Computed values

Compound & Symmetry & Theory & Log moment slope with log volume & Hydrostatic bulk modulus [GPa] \\
\hline
tetragonal Ti₄NiAg & P4/mmm & r2SCAN & 9.68 & 131 \\
La10GaSi5 & C2 & r2SCAN & 3.44 & 48.1 \\
MnFeAlB2 & Amm2 & r2SCAN & 2.23 & 191 \\
MgTiZnIn & Pmmm & r2SCAN & 1.99 & 79.5 \\
ScMg6Zr & P4/mmm & r2SCAN & 0.39 & 50.1 \\
orthorhombic MnFe₅ & Amm2 & r2SCAN & 0.46 & 146 \\
tetragonal Mn₂RuIr₉ & P4/mmm & r2SCAN & 1.09 & 310 \\
YMnRuC2 & I-4m2 & r2SCAN & 0.82 & 155 \\
tetragonal Zr₄TiIn₅ & P4/mmm & r2SCAN & 1.71 & 98.2 \\
tetragonal MoCr₅Ge₂ & P4̄m2 & r2SCAN & 11.3 & 186 \\
monoclinic YNb₂Mn₉ & C2/m & r2SCAN & 1.21 & 80.8 \\
monoclinic Hf₄CoNiP₂ & Pm & r2SCAN & 9.75 & 169 \\
hexagonal Zr₃CoNiPdAl₃ & P6̄ & r2SCAN & 5.26 & 145 \\
cubic ZrFeRhGa & F4̄3m & r2SCAN & 1.71 & 150 \\
YFe3Si2 & P63/mmc & r2SCAN & 0.98 & 121 \\
Fe2CoSn3 & Cmmm & r2SCAN & 0.79 & 95.8 \\
W2Co5Rh & Amm2 & r2SCAN & 2.82 & 251 \\
FeSn4 & I4/mmm & r2SCAN & 1.43 & 62.1 \\
tetragonal Mg₃CrAu₁₂ & P4/mmm & r2SCAN & 0.07 & 129 \\
rhombohedral ScZrMnNi₃ & R3m & r2SCAN & 1.08 & 141 \\
Ca2CoAuN & P4/mmm & r2SCAN & 1.02 & 79.2 \\
tetragonal MoNi₂Pt₉ & P4/mmm & r2SCAN & 1.98 & 247 \\
orthorhombic Ti₅Cu & Cmmm & r2SCAN & 1.49 & 115 \\
tetragonal VCr₂Rh₉ & P4/mmm & r2SCAN & 2.08 & 241 \\
cubic GdH₂ & Fm3̄m & r2SCAN & 0.06 & 80.2 \\
monoclinic Nb₂Mn₃Ga & C2 & r2SCAN & 1.55 & 122 \\
orthorhombic Co₃Ni₇ & Amm2 & r2SCAN & 0.48 & 219 \\
tetragonal Ta₃VW₂ & P4/mmm & r2SCAN & 5.57 & 197 \\
tetragonal La₃Zn₂ & I4/mmm & r2SCAN & 1.70 & 37.8 \\
tetragonal CrFe₂Ir & I4/mmm & r2SCAN & 0.96 & 174 \\
cubic Gd₃GaO & Pm3̄m & r2SCAN & 0.08 & 85.3 \\
tetragonal CoPt₆Al & P4/mmm & r2SCAN & 0.56 & 245 \\